4H-SiC [P63mc], S on C's site next to vanadium (V, which isn't a vacancy) on Si's site, 4H polytype, charge +3, C3v symmetry
functional: PBEsol at r2SCAN's lattice
mean distance from S to 3 Si neighbours (for the defect's S): 2.202 Å